Computed values

HgCaBaP2 [P1, No. 1], P1-ordered, unlike-pair fraction 64% by EV93 → direction-averaged hole mass mh (harmonic mean) 0.369 m₀
C10H14O4Pt [P-1], at 1.5 GPa by mBJ (remark: doubtful) → direction-averaged hole mass mh (harmonic mean) 2.039 m₀
Hf2SiGeO8 [Cmmm] by r2SCAN → direction-averaged hole mass mh (harmonic mean) 1.688 m₀, polycrystalline shear modulus in the Voigt-Reuss-Hill approximation 135.8 GPa, VRH Young's modulus 346.2 GPa, isotropic Poisson ratio (VRH) 0.275, speed of sound (longitudinal, polycrystalline) 7.519 km s⁻¹
half-Heusler TiPtGe [F-43m], +1.2% shear strain between [001] and [110] by MS2 → direction-averaged hole mass mh (harmonic mean) 0.670 m₀